Computed values

* antiparallel bilayer HfSe2 with AbC AcB stacking, out-of-plane pressure of 8 GPa, stacking labeled bottom to top, anions in uppercase: rev-vdW-DF2 with spin-orbit coupling (remark: not checked against measurements) valence band maximum relative to the vacuum above (at Γ) -5.405 eV, share of the valence band maximum on layer 1 from the bottom 61 %, share of the valence band maximum on layer 2 from the bottom 39 %, conduction band minimum relative to the vacuum above (at M) -5.152 eV, share of the conduction band minimum on layer 1 from the bottom 33 %, share of the conduction band minimum on layer 2 from the bottom 67 %
* In2S3 (monolayer, structure type α-In2Se3), under -4% biaxial strain, relaxed from a polar initial structure, fourfold-coordinated metal at the bottom and sixfold-coordinated metal on top: PBEsol (remark: not checked against measurements; another form is lower than the polar one) valence band maximum relative to the vacuum above -6.747 eV, conduction band minimum relative to the vacuum above -5.574 eV
* ML α-In2Se3, under -1% biaxial strain, relaxed from a polar initial structure, fourfold-coordinated metal at the bottom and sixfold-coordinated metal on top: r²SCAN (remark: not checked against measurements) valence band maximum relative to the vacuum above -6.655 eV, conduction band minimum relative to the vacuum above -5.424 eV
* 1L H-WSTe (S-W-Te, S side down) on 1L MoSe2 in the AbA CaC configuration, stacking notation starts at the bottom, capitals mark anions, common in-plane lattice imposed on the layers: HSE06 on r2SCAN+rVV10 geometries (remark: not checked against measurements) valence band maximum relative to the vacuum above (at Γ) -3.971 eV, share of the valence band maximum on layer 1 from the bottom 56 %, share of the valence band maximum on layer 2 from the bottom 44 %, conduction band minimum relative to the vacuum above (at 0.56 of the way from Γ to K) -2.860 eV, share of the conduction band minimum on layer 1 from the bottom 4 %, share of the conduction band minimum on layer 2 from the bottom 96 %
* antiparallel bilayer PtS2 with AbC AcB stacking, biaxial strain ε = +2%, site order: bottom to top, uppercase = anion: r2SCAN+rVV10 (remark: not checked against measurements) valence band maximum relative to the vacuum above (at 0.25 of the way from Γ to K) -6.085 eV, share of the valence band maximum on layer 1 from the bottom 54 %, share of the valence band maximum on layer 2 from the bottom 46 %, conduction band minimum relative to the vacuum above (at 0.50 of the way from Γ to M) -4.856 eV, share of the conduction band minimum on layer 1 from the bottom 41 %, share of the conduction band minimum on layer 2 from the bottom 59 %
* 1L MoSSe (Se-Mo-S, Se side down) on 1L WSe2 in the AbA CbC configuration, stacking notation starts at the bottom, capitals mark anions, common in-plane lattice imposed on the layers: rev-vdW-DF2 with spin-orbit coupling (remark: not checked against measurements) valence band maximum relative to the vacuum above (at K) -5.820 eV, share of the valence band maximum on layer 1 from the bottom 99 %, share of the valence band maximum on layer 2 from the bottom 1 %, conduction band minimum relative to the vacuum above (at K) -4.767 eV, share of the conduction band minimum on layer 1 from the bottom 0.00 %, share of the conduction band minimum on layer 2 from the bottom 100 %
* a 4-layer stack of H-MoTe2 in AbA BcB CaC AbA stacking, sites lettered from the bottom, anions in capitals: rev-vdW-DF2 with spin-orbit coupling (remark: not checked against measurements) valence band maximum relative to the vacuum above (at K) -4.956 eV, share of the valence band maximum on layer 1 from the bottom 0.00 %, share of the valence band maximum on layer 2 from the bottom 0.00 %, share of the valence band maximum on layer 3 from the bottom 2 %, share of the valence band maximum on layer 4 from the bottom 98 %, conduction band minimum relative to the vacuum above (at 0.60 of the way from Γ to K) -4.229 eV
* a parallel bilayer of MoS2 in AbA BcB stacking, at -1% biaxial strain, sites lettered from the bottom, anions in capitals: optB86b-vdW (remark: not checked against measurements) valence band maximum relative to the vacuum above -5.787 eV, conduction band minimum relative to the vacuum above -4.424 eV
* 3R-stacked bilayer WSe2 (AbA BcB), out-of-plane pressure of 4 GPa, stacking labeled bottom to top, anions in uppercase: optB86b-vdW (remark: not checked against measurements) valence band maximum relative to the vacuum above -4.983 eV, conduction band minimum relative to the vacuum above -3.871 eV
* Ab Bc-stacked BN bilayer at 0° twist, out-of-plane pressure of 4 GPa, stacking labeled bottom to top, anions in uppercase: LDA (remark: not checked against measurements) valence band maximum relative to the vacuum above -5.914 eV, conduction band minimum relative to the vacuum above -1.692 eV
* three-layer WS2/MoS2/WS2 van der Waals heterostructure in the AbA CaC AcA configuration (listed from the bottom up), stacking notation starts at the bottom, capitals mark anions, common in-plane lattice imposed on the layers: r2SCAN+rVV10 (remark: not checked against measurements) valence band maximum relative to the vacuum above (at Γ) -5.480 eV, share of the valence band maximum on layer 1 from the bottom 33 %, share of the valence band maximum on layer 2 from the bottom 48 %, share of the valence band maximum on layer 3 from the bottom 19 %, conduction band minimum relative to the vacuum above (at K) -4.363 eV, share of the conduction band minimum on layer 1 from the bottom 0.00 %
* monolayer PtS2 on a polar monolayer of α-In2Se3-type Ga2S3, 1×1 on 1×1 cells, the polar layer strained to fit, the polar layer's dipole towards PtS2, which lies on its fourfold side: rev-vdW-DF2 with spin-orbit coupling (remark: not checked against measurements) valence band maximum relative to the vacuum above (at 0.27 of the way from Γ to M) -5.610 eV, share of the valence band maximum on layer 1 from the bottom 100 %, share of the valence band maximum on layer 2 from the bottom 0.00 %, conduction band minimum relative to the vacuum above (at 0.46 of the way from Γ to M) -4.774 eV, share of the conduction band minimum on layer 1 from the bottom 3 %, share of the conduction band minimum on layer 2 from the bottom 97 %